DFT results

According to r2SCAN+rVV10, orthorhombic CdLi2S2 in Pna21 has a V/N of 19 Å3/atom.